First-principles data

According to r²SCAN, Np-237 Moessbauer spectrometry of MgFeNpO6 in P-31c, #163 has an isomer shift against NpAl2 (Np) of -81 mm/s. According to r²SCAN, Np-237 Moessbauer spectrometry of BaPdNp2S4 in Cmcm, #63 has an isomer shift against NpAl2 (Np) of 26 mm/s. According to r2SCAN+rVV10, Np-237 Moessbauer spectrometry of Rb2Cu2NpTe4 in C2/m, #12 has an isomer shift against NpAl2 (Np) of 9 mm/s. At the r2SCAN+rVV10 level, Np-237 Moessbauer spectrometry of Na3MnNp2Te6 in C2/m, #12 shows an isomer shift against NpAl2 (Np) of 15 mm/s.